Formula	Symmetry	System	Method	Cleavage energy [J/m2]
ordered W$_{0.5}$Mo$_{0.5}$Se$_2$	Pmma	2D slab, 2 layers	PBE+D3(BJ)	0.58
α-O$_2$Pt	P6$_3$mc	2D slab, 2 layers	PBE+D3(BJ)	0.48
In4TeSeS2	Cm	sheet, 1 layer	PET-MAD-S 1.6+D3(BJ) (machine-learned potential)	0.28
SnP2S6	R3	sheet, 2 layers	PBE+D3(BJ)	0.31